Calculated properties

NaGdTiO4 in Ama2 / r2SCAN+U (remark: the magnetic order is undecided) / largest local moment: 6.84 Bohr magnetons / saturation magnetization: 0.77 T / energy change from FM to the most stable non-FM ordering: 0.0 meV per magnetic atom